When the reaction Al(PMe3)* + PMe3(g) → Al(PMe3)2* at a top Al atom (originally bonded to 2 O and 2 F) on amorphous Al2O3 with 7.2 F per nm² (1.11 nm² cell) is calculated with ωB97M-V//r2SCAN+rVV10 (remark: not checked against measurements; a state may be metastable; crowded by its periodic images; one patch of a glass that a learned potential made; the surface is metastable, as it has a lower form), the ligand uptake energy (negative = exothermic) is -0.26 eV.
When the reaction O-H* + Mo(MeCp)(CO)2(NO) → O-Mo(CO)2(NO)* + MeCpH (Mo(MeCp)(CO)2(NO) = dicarbonyl(methylcyclopentadienyl)(nitrosyl)molybdenum) on hydroxylated m-ZrO$_{2}$($\bar{1}$11) with 4.5 bridging OH/nm² (in-plane cell area 1.33 nm², pressure of the gas 10 Pa) is calculated with transition-state theory on ωB97M-V//r2SCAN+rVV10 (remark: not checked against measurements; with estimated vibrations), the activation energy from the local Arrhenius slope for gaseous product desorption at 250 °C is 0.49 eV and the log10 of the first-order rate constant for desorption of the gaseous product in s⁻¹ at 250 °C is 12.6.
When a C atom (in C5H9N2, which has no bond to the surface; bonded to 3 H and N; C-N 1.45 Å) of reacted 1,3-dimethylimidazol-2-ylidene (turned into C5H9N2 (with H from the slab, with no bond to the surface)) on Si(100)-(2×1), with one OH and one H on each dimer, and every OH on the same side of the row (coverage 0.85 per nm²) is calculated with HSE06 ΔSCF on r2SCAN+rVV10 geometries (remark: other products may be lower), the C 1s XPS peak position on a binding-energy scale zeroed at the adsorbate-free surface's vacuum level and calibrated with one measured line is 292.26 eV.
We ran B3LYP-D4/C-PCM on the third transition state in the aqueous cleavage of the Si-H bond of Si(OSiH3)3-H (a cluster model of silicon's native oxide) by OH⁻ with N(CH3)4⁺ (3 further explicit waters, etchant at 1 mol/L, its parts already together, associative path; at this point: H transfer) and found that its silicon–hydrogen separation along the bond to the leaving group is 4.329 Å and its imaginary frequency magnitude is 361 cm-1.
We ran r2SCAN on r2SCAN+rVV10 geometries on the adsorbed product of the step O-H* + AlMe2Cl → O-AlMeCl* + CH4 on silanol-terminated SiO$_{2}$ (α-cristobalite, (101) face) with 4.9 single ≡Si–OH sites per nm² (areal coverage of 0.61 per square nanometer) (remark: the product may have lower forms) and found that its vacuum-level shift upon adsorption (vs. the adsorbate-free surface) is 0.15 eV.
When originally adsorbate-free amorphous HfO$_{2}$ following oxygen-to-chlorine exchange (7.5 O removed per nm², 2 Cl added per O removed) (surface unit cell of 1.20 nm²) is calculated with r2SCAN+rVV10 (remark: a rebuilt layer, which a real surface needn't reach; one patch of a glass that a learned potential made; the slab may be too thin), the mean net atomic charge (Bader) before modification, surface Hf that gains 2 added Cl neighbours is 2.65 e, the mean Bader charge of surface Hf bonded to 2 added Cl, after modification is 2.63 e, the mean Hf–O back-bond length before modification, for back bonds that stay intact, surface Hf bonded to 2 of the added Cl is 2.069 Å and the mean bond distance from surface Hf carrying 2 added Cl to its back-bonded O neighbors, intact bonds, after modification is 2.067 Å.
We ran r2SCAN+rVV10//rev-vdW-DF2 on CH$_{2}$COH adsorbed on the Ir(111) surface (remark: the same calculation in rev-vdW-DF2 missed its lab check) and found that its formation energy E$_{f}$ with respect to gaseous CH$_{4}$, H$_{2}$O and H$_{2}$ is 1.68 eV.
We ran LAK on r2SCAN geometries on P6_3mc GaN with a substitutional Zn_Ga concentration of 6.1×10²⁰ cm⁻³ (1.39% of Ga sites) (periodic charge-neutral doping, pristine r2SCAN lattice constants, SOC not included) (remark: not checked against measurements; the mass is rough, as the band is strongly mixed) and found that its zone-folding-corrected Fermi velocity ratio v$_{F}$(doped)/v$_{F}$(undoped band) is 0.85.
We ran ωB97M-V//ωB97X-D3(BJ) on the gas-phase dissociative electron attachment e⁻ + MnH(CO) → MnH⁻ + CO (remark: not checked against measurements) and found that its thermochemical reaction threshold ΔE(0 K) is -0.22 eV.
When tetragonal Y$_{2}$Au$_{2}$Sn (P4$_{2}$/mnm) (relaxed using the r2SCAN functional) is calculated with HSE06 + Boltzmann transport with a constant mean free path (remark: the same calculation in r2SCAN missed its lab check; so anisotropic that a polycrystal's value can lie far from the mean), the ordinary low-field Hall coefficient R$_{H}$ for B ∥ a at 295 K (negative for electrons) is -6.97 ×10⁻¹⁰ m³/C, the low-field ordinary Hall coeff. (295 K, B ∥ c, n-type negative) is 4.53 ×10⁻¹⁰ m³/C and the low-field ordinary Hall constant at 295 K, averaged over field directions (positive if hole-like) is -3.13 ×10⁻¹⁰ m³/C.
When a C atom (in C14H16Ru; bonded to 3 H and C; one of 2 alike) of reacted Ru(EtCp)2 (split into C14H16Ru (on Ru) and 2 × H (on Ru)) on bare Ru(0001) surface (areal coverage of 0.99 per square nanometer) is calculated with r2SCAN+rVV10 (remark: other products may be lower), the C–H bond length is 1.09 Å, the d(C–C) is 1.53 Å and the height z (z = 0 at the top heavy atom of the adsorbate-free surface) is 4.7 Å.
We ran rev-vdW-DF2 on MoO2(acac)2 adsorbed on Mo(110) precovered with 4.6 H per nm² (1.75 nm² cell, acac: acetylacetonate) (remark: this method missed its lab check on clean surfaces; an adsorbed state may be short-lived) and found that its adsorption energy (negative values indicate binding) is -5.85 eV and its ΔE$_{ads}$ relative to the clean surface (positive = weaker adsorption) is 0.15 eV.
We ran LAK on r2SCAN geometries on an O atom (bonded to 3 In and 1 Zn; 2.98 Å from the defect) at an O vacancy holding one H (charge -1; as H on metal; the missing O was bonded to 3 In; nearest metals In at 1.9 Å, In at 1.9 Å, In at 2.0 Å, Zn at 2.9 Å and Ga at 3.5 Å) in amorphous InGaZnO4 (cooled at 3 K/ps) (remark: such values missed their lab check; a learned potential made the glass; metals trap two of the electrons, and in HSE06 such forms are almost never as stable as charge +1; includes a lasting rearrangement of the glass) and found that its ¹⁷O quadrupolar coupling constant C_Q is -3.18 MHz.
When an O atom (bonded to 4 In; to 3 In without the defect; 3.47 Å from the defect) at an O vacancy holding one H (charge -1; as H on metal; the missing O was bonded to 2 In and 2 Zn; nearest metals Zn at 1.8 Å, In at 2.0 Å, Zn at 2.3 Å, In at 2.7 Å and In at 3.7 Å) in amorphous In-Ga-Zn oxide (In:Ga:Zn = 5:1:6) is calculated with HSE06 on r2SCAN geometries (remark: such values missed their lab check; a learned potential made the glass; it may ionize in a larger cell; metals trap two of the electrons, and in HSE06 such forms are almost never as stable as charge +1), the ¹⁷O quadrupolar coupling constant C_Q is 2.94 MHz.
We ran r2SCAN+rVV10 on perovskite SrTiO3 with 1 La for Sr and 1 Al for Ti in 4 formula units (lowest arrangement found, (001) film at +3% biaxial strain, space group P1, pseudocubic axes a ≤ b) (remark: not checked against measurements; for one orientation of the dopants; omits the quantum motion that keeps real SrTiO3 non-polar; includes local shifts around the defects) and found that its polar displacement parallel to a averaged over titanium sites is 0.073 Å, its mean polar displacement Δ_Ti along b is 0.091 Å and its average polar displacement of Ti along c is 0.004 Å.
When Zn-substituted SrTiO$_{3}$ perovskite (1 Zn replacing Ti, 1 O vacancy, 8-f.u. cell) (most stable configuration found, fully relaxed cell, P1 symmetry) is calculated with r2SCAN+rVV10 (remark: not checked against measurements; its symmetry isn't settled), the O contribution to the valence band maximum is 0.73, the Zn contribution to the valence band maximum is 0.22, the Ti contribution to the valence band maximum is 0.05 and the Ti contribution to the conduction band minimum is 0.95.
We ran RPBE on r2SCAN+rVV10 geometries on single Al atom on suspended single-layer 1H-WSe$_{2}$ with one V_Se in the top face (remark: not checked against measurements; assumes that the spin changes freely) and found that its crossing barrier from the upper face to the lower face, with the landed adatom as initial state is 3.24 eV and its E$_{b}$(bottom→top) through the sheet, referenced to the landing site is 2.40 eV.
We ran r2SCAN ΔSCF on an O atom (of a hydroxyl; neighbours Zn at 1.96 Å (which has 4 O), Zn at 2.03 Å (5 O), Zn at 2.07 Å (5 O); H at 1.017 Å; 1.02 Å from the defect) at interstitial H (charge +1; as a hydroxyl; nearest metals Zn at 2.2 Å, Zn at 2.4 Å, Zn at 2.5 Å, In at 2.6 Å and In at 2.7 Å) in amorphous indium zinc oxide with an atomic In:Zn ratio of 1:1 (remark: a learned potential made the glass; includes a lasting rearrangement of the glass; without the cell's charged background, about 0.2 eV higher per unit of positive charge) and found that its O 1s XPS binding energy shift vs. the mean over O atoms in the defect-free film is 1.33 eV.
We ran r2SCAN+rVV10 on the band of the skeletal bend at C bonded to three C and Hf (mixed with the C-C stretch of CH3 bonded to C; skeletal bend at CH bonded to two C and Hf; the higher in wavenumber of 2 such; 4 modes per cell) at the reacting site after the step N-H* + Hf(MeCp)2Me(OMe) → N-Hf(MeCp)2(OMe)* + CH4 on (0001)-oriented β-Si$_{3}$N$_{4}$ with 6.0 NH$_{2}$ and 6.0 NH surface species per nm² (1.5 nm² supercell) (remark: the product may have lower forms; less sure, as it couples to atoms that were held) and found that its participation of the named motion in the band is 41 %.
We ran DFT (r2SCAN) on an O vacancy in amorphous In-Ga oxide (In:Ga = 2:1) (180-atom sample no. 7, Fermi level at the conduction band minimum, against ½O2) (remark: a learned potential made the glass; not checked against measurements; corrected for the glass's own relaxation) and found that its ΔE$_{f}$(min) + ΔE$_{m}$(long-range) for charge state +2 is 2.61 eV.
We ran binary-encounter-Bethe (BEB) theory on Hartree-Fock orbitals with an ωB97M-V threshold on gaseous Sn(NMe2) (name: (dimethylamido)tin) (remark: not checked against measurements) and found that its total ionisation cross section σ$_{ion}$ for 50 eV electrons is 12.3 Å², its total ionisation cross section σ$_{ion}$ for 70 eV electrons is 12.5 Å², its total ionisation cross section σ$_{ion}$ for 100 eV electrons is 11.8 Å², its total ionisation cross section σ$_{ion}$ for 200 eV electrons is 8.93 Å², its total ionisation cross section σ$_{ion}$ for 500 eV electrons is 5.08 Å² and its total ionisation cross section σ$_{ion}$ for 1000 eV electrons is 3.04 Å².
When SiH$_{3}$SiH(a) → SiH$_{3}$(a) + SiH(a), NiSi(111), Ni/Si termination is calculated with harmonic transition-state theory on r2SCAN+rVV10//rev-vdW-DF2 (remark: the same calculation in rev-vdW-DF2 missed its lab check on barriers; the surface itself rearranges), the lg(k$_{fwd}$/s⁻¹) at 200 °C is 11.1, the lg(k$_{fwd}$/s⁻¹) at 300 °C is 11.3, the lg(k$_{fwd}$/s⁻¹) at 400 °C is 11.5 and the common logarithm of the rate constant of the back reaction in s⁻¹ per site, at 300 °C and unit coverages is 0.3.
When the gas-phase dissociation aniline → C6H6N (SMILES [NH]c1ccccc1) + H is calculated with r2SCAN-D4//ωB97X-D3(BJ) (remark: not checked against measurements), the bond dissociation energy D_0 is 3.70 eV.
We ran r2SCAN-D4//PBE0-D3(BJ) on the gas-phase reaction Mo(O)HBr2 → MoOBr + HBr (remark: not checked against measurements) and found that its heat of reaction at 298 K (ΔH, negative if exothermic) is 269.7 kJ/mol.
We ran rev-vdW-DF2 on cyclo[CH2CH2CH2CHCH] adsorbed on Si-terminated TaSi2(10-12) (remark: this method missed its lab check on binding energies) and found that its G$_{ads}$ (harmonic), 10 Pa, 200 °C is 0.33 eV, its G$_{ads}$ (harmonic), 10 Pa, 300 °C is 0.61 eV and its G$_{ads}$ (harmonic), 10 Pa, 400 °C is 0.89 eV.
When the gas-phase protolysis Ni(CH2CHCH2)Cp + CH3OH → Ni(CH2CHCH2)(CH3O) + CpH is calculated with PW6B95-D3(BJ)//ωB97X-D3(BJ) (remark: the same calculation in ωB97M-V missed its lab check on activation energies; the saddle lies below the separated products), the activation enthalpy at 298 K relative to the separated reactants on the singlet surface is 89.1 kJ/mol.
When the reaction Ru(tmm)(CO)3 → Ru(tmm)(CO)2* + CO* (Ru(tmm)(CO)3 = tricarbonyl(trimethylenemethane)ruthenium) at a full inhibitor layer of (dimethylamino)trimethylsilane (bound by SiMe3(NMe2) → SiC5H14N* + ½ H2; 2.0 per nm²) on pristine Co(0001) (in-plane cell area 1.47 nm², pressure of the gas 10 Pa) is calculated with transition-state theory on rev-vdW-DF2//r2SCAN+rVV10 (remark: not checked against measurements; from a constrained structure, not a true saddle; the inhibitors move aside, over an unknown barrier; the top may be a constrained point on the way into the layer; with estimated vibrations), the log10 of the site-normalised net rate (s⁻¹) at 150 °C, parallel reactions not considered is -0.6, the log10 of the site-normalised net rate (s⁻¹) at 250 °C, parallel reactions not considered is -0.9 and the log10 of the site-normalised net rate (s⁻¹) at 350 °C, parallel reactions not considered is -1.0.
We ran DFT (r2SCAN) on an In atom (bonded to 5 O at 2.06 to 2.35 Å) in amorphous multicomponent oxide with In, Ga and Zn cations in a mole ratio of 5:1:3 (pristine, quenched model 4) (remark: such values missed their lab check, which had only other elements; a learned potential made the glass) and found that its C_Q(¹¹⁵In) is 160 MHz and its quadrupolar asymmetry parameter η$_{Q}$ is 0.80.
We ran r2SCAN+rVV10 with HSE06 band edges on interstitial Al in h-boron nitride (remark: a lower state may be missing; an unsure finite-size correction; the host's gap may be too narrow) and found that its (+3/+1) transition level above the valence band is 1.63 eV and its (+3/+1) transition level below the conduction band is 3.88 eV.
We ran rev-vdW-DF2 on Si(nPr)Cl3 adsorbed on bare β-Mo2N(001) (non-dissociative adsorption, θ = 0.69 nm⁻²) (remark: the surface is metastable, as it has a lower form; at best metastable, as a reacted form is lower in r2SCAN+rVV10; a bond of the surface opens) and found that its shortest Si(adsorbate)-N(surface) bond length is 1.75 Å.
We ran HSE06 (partly with r2SCAN force constants) + T-matrix and Boltzmann transport on B on Ga's site in zinc-blende GaAs (F-43m) (neutral) (remark: the same calculation in r2SCAN missed its lab check) and found that its defect density threshold for 10% suppression of κ$_{ph}$ at T = 300 K is 2.2e+19 cm⁻³ and its defect density threshold for 50% suppression of κ$_{ph}$ at T = 300 K is 3.6e+20 cm⁻³.
When a supported Mo_3 cluster on bare TaC(100) (putative global minimum, unreacted with the surface) is calculated with r2SCAN+rVV10 (remark: this method missed its lab check), the −E$_{form}$ per atom of the adsorbed cluster, relative to isolated adatoms (positive = stable) is 1.16 eV, the detachment energy of one atom to an isolated adatom is 1.68 eV, the E$_{form}$ per atom (vs. bulk metal) is 1.83 eV and the E$_{b}$ = (E$_{slab}$ + n E$_{atom}$ − E$_{cluster}$/slab)/n is 4.16 eV.